Calculated properties

Q: What does RPBE on rescaled r2SCAN geometries give for a free-standing [110] nanowire (d = 1.52 nm) of AlRu (Pm-3m) (58 atoms per repeat, as Al29Ru29) (remark: functionals differ widely on its moments)?
A: The largest atomic magnetic moment is 0.83 μB, the lowest atomic magnetic moment (negative if opposed to the largest) is -0.11 μB and the net sum of the atomic magnetic moments (per 58-atom cell) is 3.42 μB.

Task: estimate the DFT-PBEsol result for a periodic stack of TiO2 and SnO2 (100) layers sharing one rutile lattice (3 and 3 cation planes in turn, stress-free, space group P2, the ideal rutile cell's axes) (remark: the same calculation in r2SCAN+rVV10 missed its lab check; the cell is polar, so this may be a frozen ferroelectric's response; undoped rutile TiO2 comes out much too soft).
Answer: soft-mode frequency along a 233 cm-1, soft-mode frequency along b 203 cm-1, soft-mode frequency along c 230 cm-1, soft-mode share of the ionic permittivity along a 0.55, soft-mode share of the ionic permittivity along b 0.78 and soft-mode share of the ionic permittivity along c 0.17

Task: estimate the HSE06 ΔSCF on r2SCAN geometries result for an O atom (of a hydroxyl; neighbours Ga at 1.87 Å (which has 4 O), Zn at 2.09 Å (4 O), Zn at 2.09 Å (4 O); H at 1.000 Å; 1.0 Å from the defect) at interstitial H (charge +1; as a hydroxyl; nearest metals Ga at 2.5 Å, Zn at 2.5 Å, Zn at 2.5 Å, Zn at 2.6 Å and Ga at 3.0 Å) in amorphous InGaZnO4 (remark: a learned potential made the glass; without the cell's charged background, about 0.2 eV higher per unit of positive charge).
Answer: core-level O 1s binding-energy shift (relative to its element's mean in the defect-free film) 2.14 eV

Q: What does RPBE//r2SCAN+rVV10 give for a rearranged form of bare C54-TiSi2(001), after adsorbing 11.5 H per nm² (1.57 nm² cell) (remark: a rebuilt layer, which a real surface needn't reach)?
A: The work function is 4.15 eV and the change in work function from the unmodified surface is -0.15 eV.

Q: What does LAK on r2SCAN geometries give for an O atom (neighbours Ga at 1.86 Å (which has 3 O), Ga at 1.89 Å (4 O), Ga at 2.00 Å (4 O); 2.86 Å from the defect) at an O vacancy (charge +1; the missing O was bonded to 1 In and 2 Ga; nearest metals Ga at 1.5 Å, Ga at 2.1 Å, In at 2.2 Å, Ga at 3.4 Å and Ga at 3.4 Å) in indium gallium oxide (amorphous, 1 In per 2 Ga) (remark: a learned potential made the glass; this form is never the stable one in HSE06)?
A: The net s spin on the atom (in its PAW sphere) is 0.004 electrons and the net p spin on the atom (in its PAW sphere) is 0.078 electrons.

Task: estimate the scalar-relativistic MP2 result for an isolated neutral Al–Hf atom pair (lowest electronic state found, head-on collision, by centre-of-mass energy) (remark: not checked against measurements; lacks spin-orbit coupling, which matters here; less sure, as one determinant describes the pair poorly).
Answer: distance of closest approach (at 1 eV) 2.018 Å and distance of closest approach (at 3 eV) 1.854 Å

Task: estimate the DFT-r2SCAN result for Sn substituting for Si at the (112)[1-10] symmetric tilt grain boundary in C11b MoSi2 (most stable site, one solute atom per 0.82 nm²).
Answer: shortest Sn-Si distance from the solute 2.59 Å, shortest Sn-Mo distance from the solute 2.77 Å, Bader charge of the Sn solute 0.33 e and Voronoi volume of the Sn solute 18.1 Å³

Q: What does BEEF-vdW on rescaled rev-vdW-DF2 geometries give for B in place of one N atom 2.1 Å below the TiN(100) surface (remark: the same calculation in rev-vdW-DF2 missed its lab check on pure metals)?
A: The substitution energy (B taken from gaseous BH3 minus 3/2 H2, N returned to gaseous NH3 minus 3/2 H2) is 0.45 eV and the segregation energy (from the like site 4.3 Å deep, negative if this site is favored) is -0.14 eV.

Task: estimate the HSE06 (relaxed in HSE06) result for O-vacancy defect in a-In-Ga-Zn-O of metal composition In:Ga:Zn = 3:1:1 (atomic) (mean over samples, Fermi level at the conduction band minimum, against ½O2) (remark: a learned potential made the glass; not checked against measurements).
Answer: formation energy at the most stable site (charge +2) 1.62 eV and formation energy at the most stable site (charge 0) 2.40 eV

Task: estimate the DD-PBE0 on HSE06 geometries result for Cu_Ga in wurtzite GaN (charge 0, spin 1, about Cs symmetry, nucleus: Ga with 4 N at 1.91 to 1.95 Å, 3.22 Å from the atom with the most spin, mean of 2 alike) (remark: the isotropic part lacks core polarization).
Answer: isotropic ⁶⁹Ga hyperfine coupling a -9.41 MHz and axial ⁶⁹Ga hyperfine coupling b (A∥ = a + 2b) 0.67 MHz

Q: What does detailed balance with unit sticking on RPBE//rev-vdW-DF2 give for NO_ads on copper (111) (remark: the same calculation in rev-vdW-DF2 missed its lab check on binding energies)?
A: The log10 of the desorption rate constant in s⁻¹ (200 °C) is 9.8, the log10 of the desorption rate constant in s⁻¹ (300 °C) is 10.9 and the log10 of the desorption rate constant in s⁻¹ (400 °C) is 11.6.

Q: What does r2SCAN+rVV10 give for a C atom (bonded to 2 H, N and C; one of 4 alike) of intact adsorbed Hf(NEtMe)4 on bare α-Al2O3(0001) (coverage 0.73 per nm²)?
A: The shortest bond length C-H is 1.09 Å, the longest bond length C-H is 1.10 Å, the bond length C-N is 1.49 Å, the bond length C-C is 1.53 Å and the height above the adsorbate-free surface's top heavy atom is 2.9 Å.

Q: What does r2SCAN+rVV10 give for wurtzite Al0.83Sc0.17N with Lu on 2.08% of the cation sites (stress-free, one quasi-random Al39Sc8LuN48 cell)?
A: The static permittivity perpendicular to c (at fixed strain) is 8.72 and the static permittivity along c (at fixed strain) is 10.96.

Task: estimate the harmonic transition-state theory on RPBE//rev-vdW-DF2 result for the reaction Ru(C6H6)(chd)* → Ru(cyclo[CCHCHCHCHCH])(chd)* + H* on Ru(0001) precovered with 3.8 NH per nm² (1.59 nm² cell, chd: 1,3-cyclohexadiene) (remark: may be too fast, as any rise to the separated fragments isn't counted; the reactant is unbound in this method, so this means little).
Answer: log10 of the forward rate constant in s⁻¹ (200 °C) 9.2, log10 of the forward rate constant in s⁻¹ (300 °C) 9.9 and log10 of the forward rate constant in s⁻¹ (400 °C) 10.4

Task: estimate the rev-vdW-DF2 result for scission of SiN(CH3)2* into N(CH3)2* and Si* on the (100) face of the δ phase of Ni2Si terminated by Ni (axes b < a < c).
Answer: N-Si distance in the transition state (breaking bond) 2.71 Å, magnitude of the transition state's imaginary frequency (rigid slab) 143 cm-1, net Bader charge on the adsorbate in the transition state -0.17 e and zero-point correction to the forward barrier -0.03 eV

Task: estimate the r2SCAN ΔSCF on r2SCAN+rVV10 geometries result for an N atom (in BCl2H5HfN3; bonded to 2 H, B and Hf) of the adsorbed product of the step Hf-N-H* + BCl3 → Hf-N-BCl2* + HCl (earlier: HfCl4 binds at N-H and loses Cl as HCl, then NH3 replaces the grafted group's Cl with NH2, releasing HCl (three times)) on β-Si3N4(0001) with 6.0 NH2 and 6.0 NH per nm² (coverage 0.67 per nm²) (remark: not checked against measurements; the product may have lower forms).
Answer: core-level N 1s binding-energy shift (relative to N bonded to 3 H in gaseous NH3) -3.06 eV, initial-state part of the N 1s shift (relative to N bonded to 3 H in gaseous NH3) -0.71 eV and final-state (screening) part of the N 1s shift (relative to N bonded to 3 H in gaseous NH3) -2.35 eV